First-principles data

A complex of chlorine incorporated on the carbon sublattice and vanadium incorporated on the silicon sublattice in 4H-silicon carbide (4H polytype, charge +1, spin 3/2, on the quasi-cubic site of C and the quasi-cubic site of Si, about Cs symmetry, nucleus: Si with 4 C at 1.88 to 1.90 Å, 5.62 Å from the atom with the most spin) was studied in HSE, where its Voronoi spin population of the atom equals 0.019 electrons, its PAW-sphere s spin population of the atom equals 0.009 electrons and its p contribution to the site's PAW-sphere spin magnetisation equals 0.007 electrons.
Within PBEsol on HSE06 geometries, Mg on Ga's site next to Mg on Ga's site in zinc-blende GaP (F-43m) (charge -1, spin 1/2, about C2v symmetry, nucleus: Mg with 4 P at 2.45 to 2.49 Å, part of the defect, 2.49 Å from the atom with the most spin, mean of 2 alike) (remark: probably depends on the cell's size) is found to have a ²⁵Mg quadrupolar coupling constant CQ of 4.54 MHz and a Voronoi spin population of the atom of 0.022 electrons.
Within RPBE on rescaled r²SCAN geometries, a suspended (111)-oriented film, 0.87 nm in thickness, of titanium disilicide (TiSi2) (Fddd) (with a the shortest axis and c the longest, 14 atomic layers, both faces Si-terminated and cut 0.28 Å above the next Si layer, with 4.4 Cl atoms/nm² adsorbed in an ordered layer on the top face, 300 K, current along [1-10]) (remark: not checked against measurements) is found to have a ballistic conductance per unit width of 4.34 G₀/nm, a ballistic conductance per unit area of 0.384 ×10¹⁵ S/m², a conductance per unit cross section relative to bulk in the ballistic limit of 0.626 and a relative conductivity σ/σ_bulk (constant-τ approximation, same τ for both) of 0.334.
An O atom (bonded to 1 In and 2 Ga; 2.79 Å from the defect) at an O vacancy with one H 2.6 Å away (charge -1; as H on metal; the missing O was bonded to 1 In, 1 Ga and 2 Zn; the metals nearest to the vacant site are Ga at 1.6 Å, In at 1.7 Å, Zn at 2.2 Å, Zn at 2.3 Å and Zn at 3.6 Å) in amorphous In-Ga-Zn-O (In:Ga:Zn = 2:1:1) was studied in r²SCAN (remark: not checked against measurements; a learned potential made the glass; metals trap two of the electrons, and in HSE06 such forms are almost never as stable as charge +1; without the cell's charged background, about 0.2 eV higher per unit of positive charge; with the core hole its sign may differ), where its O 1s binding energy shift in the initial-state approximation, relative to the O mean in the pristine film equals -0.22 eV and its initial-state O 1s core-level binding energy shift relative to the same atom in the defect-free structure equals -0.13 eV.
Within r²SCAN, Si diffusion along the Σ5 (001) twist grain boundary in bcc Mo (remark: this method missed its lab check) is found to have a solute segregation energy from the preferred site in bulk molybdenum (negative for binding) of -0.97 eV.
a 3-atom Nb cluster on θ-TaN(0001), with a full layer of NH in the places of the next N (lowest form found, unreacted with the surface) was studied in RPBE (remark: the same calculation in r2SCAN+rVV10 missed its lab check; rests on an intact structure that is metastable against reacting with the surface; an idealized termination), where its energy gain per atom on clustering of isolated adatoms (positive if clustering is favourable) equals -0.33 eV, its adatom detachment energy (one atom, final state an isolated adatom) equals -0.49 eV, its energy per atom relative to the bulk metal equals 2.30 eV and its Eb = (E_slab + n E_atom − E_cluster/slab)/n equals 4.08 eV.
Aluminum incorporated on the titanium sublattice in anatase titanium dioxide (net spin 2 μB at charge +1 and 1 μB at charge 0) was studied in r²SCAN (remark: the same atoms are lower as another defect; one charge would lose its carrier to a band; from an extrapolated curve; such barriers missed their lab check, and real ones can be far lower), where its classical barrier for electron capture at charge state +1 (configuration-coordinate diagram) equals 0.88 eV and its Marcus barrier for electron capture in charge state +1 equals 1.02 eV.
Within LAK with a full core hole on r²SCAN geometries, an O atom (neighbours Ga at 1.92 Å (which has 4 O), In at 2.15 Å (5 O), In at 2.25 Å (6 O), In at 2.34 Å (6 O); 3.96 Å from the defect) at an O vacancy (charge +2; the missing O was bonded to 1 In and 2 Ga; nearest metals Ga at 2.1 Å, In at 2.3 Å, Ga at 2.4 Å, Ga at 3.0 Å and In at 3.5 Å) in a-In-Ga-O (cation ratio In:Ga = 1:1) (remark: such values missed their lab check; a learned potential made the glass) is found to have a change in oxygen K-edge X-ray absorption onset energy from that of the same atom without the defect of 0.46 eV and an E_centroid(with defect) − E_centroid(without defect) for the same atom's O K-edge absorption of -0.26 eV.
anatase TiO2 with 1 Er for Ti and 1 F for O in 16 formula units (lowest arrangement found, stress-free, space group Pmm2, the ideal anatase cell's axes a ≤ b) was studied in DFT-LDA (remark: the same calculation in PBEsol on the r2SCAN+rVV10 structure missed its lab check), where its optical relative permittivity parallel to a equals 6.34, its clamped-ion permittivity along the b axis equals 6.58 and its c-axis electronic dielectric constant equals 5.96.
Within r²SCAN, polar orthorhombic HfO2 (space group Pca2_1) with 3.12% of the cations replaced by Y and 1.56% of the anions replaced by H (stress-free, one quasi-random Hf31YO63H cell) (remark: not checked against measurements) is found to have an average high-frequency dielectric constant ε∞ of 4.69.
Within r²SCAN, a tellurium antisite on the cadmium site in zinc blende cadmium telluride (charge 0) (remark: such values missed their lab check, which had only other elements) is found to have a Te 3d initial-state CLS (binding-energy scale, perfect-crystal reference) of one atom at a distance of 0.5 Å from the defect centre of 0.72 eV, a ΔEB(Te 3d) relative to the perfect crystal (initial state, mean of 3 atoms 3.0 Å from the defect centre) of 0.26 eV, a Te 3d initial-state CLS (binding-energy scale, perfect-crystal reference) of one atom at a distance of 3.3 Å from the defect centre of -0.64 eV, a ΔEB(Cd 3d) relative to the perfect crystal (initial state, mean of 3 atoms 4.4 Å from the defect centre) of 0.01 eV, a ΔEB(Cd 3d) relative to the perfect crystal (initial state, mean of 2 atoms 4.7 Å from the defect centre) of 0.07 eV and a ΔEB(Te 3d) relative to the perfect crystal (initial state, mean of 3 atoms 5.0 Å from the defect centre) of 0.04 eV.
the product complex of the gas-phase abstraction Ti(N(CH3)2)2Cl2 + O → Ti(CH3NCH2)(N(CH3)2)Cl2 + OH (triplet) was studied in r²SCAN-D4//ωB97X-D3(BJ) (remark: not checked against measurements), where its relative enthalpy ΔH at 298 K (isolated reactants taken as zero) equals -334.5 kJ mol⁻¹.